First-principles data

## BaSrCa2Sb2O (No. 44)
DFT-PBEsol results
remark: doubtful: two programs disagree under PBEsol
mean electronic relative permittivity: 9.351
long-wavelength refractive index (mean over directions): 3.058

## Hf3Ti2Ge3 (P63/mcm)
r²SCAN+D3(BJ) results
density of states within about 0.4 eV of the Fermi level: 0.503 states/eV per atom

## C54 TiSi2, (110) surface plane, 4.1 Å film
r²SCAN+D3(BJ) results
density of states within about 0.2 eV of the Fermi level: 0.372 states/eV per atom

## La2PtAs2 (No. 194), (10-10) surface plane, 11.3 Å film
GAM results
density of states within about 0.2 eV of the Fermi level: 0.386 states/eV per atom

## MoCrPt14 (No. 123), neutral Cr on the Pt site (Cr_Pt) (site 1 of 5), 32-atom cell
DFT-PBEsol results
density of states within about 0.4 eV of the Fermi level: 1.081 states/eV per atom
spin polarisation near the Fermi level: 22.40 %
net spin moment of the cell: 7.584 μB
largest spin moment on one atom: 2.737 μB

## Mg5Pd4Ni (No. 123), substitutional Pt on the Pd site (Pt_Pd) (next to 8 Mg, 1 Ni and 5 Pd), 1 in 16
DFT-r2SCAN results
lattice constant a: 3.035 Å
lattice constant c: 16.58 Å
mean distance from the doped site to its 14 nearest neighbours: 2.892 Å
change in volume per atom: -0.116 %

## MgSeO4 (No. 82), (100) surface plane, 5.4 Å film
DFT-HSE06 results
remark: doubtful: it includes the strain energy of another functional's geometry
surface energy: 0.42 J/m2

## Cd4HgS3Te2 (Cm), (010) surface, 8.6 Å film
HISS results
calculated band gap: 2.54 eV

## MgNbCo2 (Fm-3m)
r²SCAN+rVV10 results
net magnetic moment: 0.26 μB/atom

## Hf2ZrTiN4 (No. 12)
MACE-MPA-0 (machine-learned potential) results
shear modulus (Hill average): 134.0 GPa
Young's modulus (Hill average): 343.3 GPa
Poisson's ratio (Hill average): 0.281
longitudinal speed of sound in a polycrystal: 6.609 km/s
transverse speed of sound in a polycrystal: 3.647 km/s
elastic Debye temperature: 538.0 K

## Si3C2Ge (No. 8), (010) surface plane, 9.3 Å film
DFT-HSE06 results
calculated band gap: 0.00 eV

## Ca4MgAg (P4/mmm), In substituting for Mg, 25% In
DFT-HSE06 results
density of states within about 0.4 eV of the Fermi level: 0.666 states/eV per atom

## Ca4Ag3Bi8 (P-4m2), neutral Ca vacancy (11-fold site), 30-atom cell, from the pure elements
DFT-r2SCAN results
remark: doubtful: it includes the strain energy of another functional's geometry
formation energy: 2.23 eV

## fluorite-type PtSn2 (No. 225)
DFT-HSE06 results
density of states within about 0.4 eV of the Fermi level: 0.298 states/eV per atom

## CaMgP2Se6, neutral Mg-on-Se antisite in a sheet, 30-atom cell, from the pure elements
DFT-HSE06 results
remark: doubtful: it includes the strain energy of another functional's geometry
formation energy: 2.01 eV

## Rb2TiBr4I2 (No. 12), (010) surface plane, 3.7 Å film
AM05 results
ionization energy: 5.64 eV

## Y3SnC (No. 166), substitutional O on the C site (O_C), 1 in 7
DFT-PBEsol results
density of states within about 0.4 eV of the Fermi level: 0.479 states/eV per atom

## MoMnGaC (No. 186), neutral Mo on the Ga site (Mo_Ga), 32-atom cell
DFT-PBEsol results
density of states within about 0.4 eV of the Fermi level: 0.615 states/eV per atom
spin polarisation near the Fermi level: -16.51 %
net spin moment of the cell: 12.7 μB
largest spin moment on one atom: 1.735 μB

## Bi2Sb2S3Te3 (No. 10), nanosheet, 2 layers
DFT (LDA) results
ionization energy: 5.12 eV

## LaZnF5 (No. 15), neutral interstitial O (O_i), 28-atom cell
DFT-HSE06 results
calculated widest gap near the Fermi level: 6.117 eV
calculated gap between filled and empty levels: 6.117 eV

## Ge4Si3 (No. 8), substitutional C on the Ge site (C_Ge) (site 6 of 8), 1 in 24
DFT (LDA) results
calculated widest gap near the Fermi level: 0.434 eV
calculated gap between filled and empty levels: 0.434 eV

## BaCeI4 (No. 15), substitutional Sr on the Ba site (Sr_Ba), 1 in 4
DFT-HSE06 results
net spin moment of the cell: 5 μB
largest spin moment on one atom: 1.154 μB

## Ag3NO3Se (R3c), Ge substituting for N, 1 in 4
r²SCAN+D3(BJ)-ATM results
substitution energy: -0.05 eV

## PbSe (P63/mmc), (11-20) surface, 8.4 Å film
mTASK results
ionization energy: 4.46 eV